Simulation summary

crystal & case & theory & remark & ⁶⁷Zn quadrupole coupling C_Q (eQV_zz/h) [MHz] \\
\hline
amorphous InGaZnO4 & Zn atom (bonded to 4 O; 3.76 Å from the defect) at an O vacancy holding one H (charge +1; as H on metal; the missing O was bonded to 3 In and 1 Ga; nearest metals In at 2.2 Å, Ga at 2.3 Å, In at 2.3 Å, In at 2.7 Å and Ga at 3.6 Å) & LAK on r²SCAN geometries & such values missed their lab check; a learned potential made the glass; the sign means little, as η is near 1 & 23.7 \\